HSE06 gives chalcopyrite ZnGeSb2 (space group I-42d) a me* of 0.03 m_e.

LDA predicts that RbLi2F3 (space group Immm) has a me* of 0.56 m_e.

vdW-DF-C09 predicts that tetragonal ordered Sr0.5Ca0.5S (space group I4_1/amd, #141) (remark: doubtful) has a me* of 0.38 m_e.

r2SCAN+rVV10 predicts that triclinic In2AlGa3As4Sb2 (space group P1, #1) has a me* of 0.05 m_e.

r2SCAN+D3(BJ)-ATM predicts that an atomically thin sheet of monoclinic CuSe2Cl (space group P2_1/c, #14) (1L) has a me* of 1.00 m_e.

MS2 predicts that monoclinic Ca3MgMo4O16 (space group C2, #5) (remark: doubtful) has a me* of 4.85 m_e.

r2SCAN+D3(BJ) predicts that Al2Ga2TeSeS2 (space group Cm) (remark: doubtful) has a me* of 0.41 m_e.

HLE16 gives MgZn4Se4Te (space group Imm2) a me* of 0.20 m_e.